Calculated properties

Compound; Case; Functional; Remark; Segregation energy at the preferred site with respect to the substitutional position in bulk Mo (negative = exothermic) [eV]
Nb solute at the Σ13 (431)/[-111] symmetrical tilt grain boundary of bcc Mo; area per solute atom of 1.01 nm²; RPBE; the same calculation in r2SCAN missed its lab check; -0.26
Al-segregated Mo(110)/TiN(001) coincidence interface; 0.84 nm² of interface per solute atom, surface cell ratio 12:10, relative rotation 26.2°, residual TiN strain -1.9% / -4.1%; r2SCAN; "not checked against measurements; an idealized interface, with no sites tried inside the TiN"; -0.03